Calculations on a Pb-on-Ga substitution in tetragonal LaY$_3$Ga$_4$ (P4/mmm, #123) (1 of 16 replaced) with DFT (PBEsol) yield a substitutional energy of 0.4 eV. Calculations on neutral Cu in an interstitial position in monoclinic ferrous pyrophosphate (Fe$_2$P$_2$O$_7$) (P2$_1$/c, #14) (supercell of 44 atoms) with DFT (r2SCAN) yield a calculated largest energy gap near the Fermi level of 0.411 eV and a calculated E$_{LUMO}$ − E$_{HOMO}$ of 0.191 eV. With DFT (PBEsol), we obtain for Ca3Zn2As4 (C2/m) a near-Fermi-level density of states (DOS, window half-width ≈ 0.4 eV) of 0.157 states/eV per atom. With r2SCAN+D3(BJ), we obtain for a two-dimensional crystal of hexagonal Ni$_2$SnTe$_2$ (P6$_3$/mmc, #194) (3 ML) an energy of cleavage of 0.7 J m-2.